Q: What does r2SCAN+D4 give for a Va_Zn⁰ center in Ag₄Zn₃ intermetallic (space group #65) (28 atoms/cell)?
A: The density of states within about 0.4 eV of the Fermi level is 0.290 states/eV per atom.

Task: estimate the PBEsol result for a Bi_Tc center in silver technetium iodide (Ag₂TcI₆) (space group #148) (sublattice concentration 1/4).
Answer: density of states within about 0.4 eV of the Fermi level 0.802 states/eV per atom

Q: What does PBEsol give for a S_F center (site 1 of 3) in BaBOF₃ (space group #14) (sublattice concentration 1/24) (remark: doubtful: the cell isn't fully relaxed)?
A: The net spin moment of the cell is 1 μB and the largest spin moment on one atom is 0.414 μB.

Task: estimate the r2SCAN result for Fe2Se3 (space group R-3c).
Answer: density of states within about 0.4 eV of the Fermi level 0.743 states/eV per atom

Q: What does HSE06 give for a Va_Ni⁰ center (11-fold site) in Ta₂Ni₅ intermetallic (space group #15) (28 atoms/cell)?
A: The density of states within about 0.4 eV of the Fermi level is 0.573 states/eV per atom.

Task: estimate the HISS result for a sheet of ScBi₂SbSe₆.
Answer: calculated widest gap near the Fermi level 1.552 eV and calculated gap between filled and empty levels 1.552 eV

Q: What does r2SCAN give for an Ag_Pt center in orthorhombic PtSi (sublattice concentration 1/16)?
A: The substitution energy is 2.44 eV.

Q: What does MACE-MPA-0 (machine-learned potential) give for Cu₂SiSe₃ (space group #36)?
A: The volume is 21.3 Å³/atom.

Task: estimate the HSE06 result for the (100) facet of barium manganese rhodium phosphide (BaMnRhP₂) (space group #119) (film thickness 3.9 Å).
Answer: density of states within about 0.2 eV of the Fermi level 0.322 states/eV per atom, spin polarisation near the Fermi level -30.98 % and largest spin moment on one atom 3.946 μB

Q: What does r2SCAN+SOC give for LaAuGa2Al4 (space group P4/mmm)?
A: The formation energy is -0.56 eV/atom.

Task: estimate the HSE06 result for the (100) surface of Rb2NiAs2 (space group Cmcm) (13.5 Å film).
Answer: ionization energy 2.80 eV

Q: What does HSE06 give for an Ag_Pb center in CsCl-type LiPb (sublattice concentration 1/16)?
A: The density of states within about 0.4 eV of the Fermi level is 0.306 states/eV per atom.